Computed values

We ran r2SCAN on MnMgB4 (#65) and found that its magnetic moment is 0.00 μB/atom.
We ran r2SCAN on Ni3Y2 (#71) and found that its magnetic moment is 0.04 μB/atom.
When Tc2O3Cl4 (#12) is calculated with r2SCAN+rVV10, the magnetic moment is 0.00 μB/atom.
We ran r2SCAN+rVV10 on C4H10Cl4NbS2 (#4) and found that its magnetic moment is 0.05 μB/atom.
When AlAg3Pd12 (#123) is calculated with r2SCAN, the magnetic moment is 0.00 μB/atom.
We ran r2SCAN on CuVZr (#38) and found that its magnetic moment is 0.11 μB/atom.
We ran r2SCAN on Na5(CN2)3 (Im-3m) and found that its magnetic moment is 0.07 μB/atom.
We ran r2SCAN on NiCo2Si2 (#51) and found that its magnetic moment is 0.10 μB/atom.
We ran r2SCAN on Pt2Ni8Sb (#12) and found that its magnetic moment is 0.41 μB/atom.
When CoNi4Cu (P4/mmm) is calculated with r2SCAN, the magnetic moment is 0.73 μB/atom.
When V4Nb2C3S3 (#15) is calculated with r2SCAN, the magnetic moment is 0.00 μB/atom.
When FeTe3O7Cl (P21/c) is calculated with r2SCAN+U+rVV10, the magnetic moment is 0.00 μB/atom.